First-principles data

[r²SCAN] Mg₃LaSrLiN₄ (C2/m): shear modulus = 78 GPa, Young's modulus = 189 GPa
[r²SCAN] In₂Ta₃C₂ (P6₃/mmc): shear modulus = 102 GPa, Young's modulus = 255 GPa